Calculated properties

Compound; Space group; Case; Functional; Remark; Result
Al₄NiRh₂; No. 166; -4.5% (0001) biaxial strain; r²SCAN+SOC; -; density of electronic states g(E) within roughly 0.2 eV on either side of the Fermi level 0.246 states/eV per atom
ordered Mg₀.₂₅Hg₀.₅Zn₀.₂₅Te; No. 25; -; PBEsol; without LO-TO splitting; highest optical phonon frequency at Γ 249 1/cm
HgRb₂Se₂; No. 12; -; PBEsol; doubtful; hole effective mass mh* harmonically averaged over directions 0.924 mₑ
Br₆In₂KSc; No. 146; pressurized to 1.5 GPa; r²SCAN; doubtful; mean atomic volume 32.4 Å³ per atom
Ba₂Se₂Te; No. 139; -; MACE-MPA-0 (machine-learned potential); -; ΔHf -1.62 eV/atom
HfGeO4; I41/amd; -; r²SCAN; -; "elastic tensor component C33 466.7 GPa; elastic tensor component C44 95.82 GPa; ν (Hill average) 0.312; polycrystalline longitudinal sound velocity 6.817 km s⁻¹; transverse elastic wave velocity in the polycrystal 3.566 km s⁻¹; Debye characteristic temperature from elastic data 524.5 K"
GeTi₂; No. 140; -; LDA; -; density of electronic states g(E) within roughly 0.2 eV on either side of the Fermi level 0.564 states/eV per atom
Mg2HgCdTe4; P3m1; -; r²SCAN; -; ΔHf -0.71 eV/atom
Be2BO3H; R-3c; +3% biaxial strain in the (0001) plane; LDA; doubtful; effective mass of electrons 1.96 mₑ
Li2HgSiSe3Te; Cm; -; rMS-RPBEl; -; hole effective mass mh* harmonically averaged over directions 0.895 mₑ
Ti3Sn; Pm-3m; +1.2% biaxial strain in the (110) plane; r²SCAN; -; theoretical Eg 0.00 eV
AgC₂Rb; No. 131; -; r²SCAN; -; "strong-absorption onset (α = 10 μm⁻¹) 3.232 eV; 589 nm reflectivity 11.32 %; refractive index n (λ = 589 nm) 2.014; k (589 nm) 0.000; refractive index n (λ = 193 nm) 1.587; k (193 nm) 0.488"
As₂BaCu₂; No. 129; -; r²SCAN; doubtful; density of electronic states g(E) within roughly 0.2 eV on either side of the Fermi level 0.387 states/eV per atom
SnO (tin monoxide); No. 29; uniaxially strained by +3% along [100]; SCAN+rVV10; -; "hole effective mass mh* harmonically averaged over directions 0.846 mₑ; median photon energy of the optical transitions 4.510 eV; strain energy per atom 1.821 meV atom⁻¹; stress along the uniaxial loading direction (positive for tension) 1.437 GPa"
IrNi₃Si₄Zr₂; No. 115; +1% (001) biaxial strain; r²SCAN; -; mean atomic volume 14.1 Å³ per atom
NiPdRh₄Zr₂; No. 65; -; PBEsol; -; ΔHf -0.67 eV/atom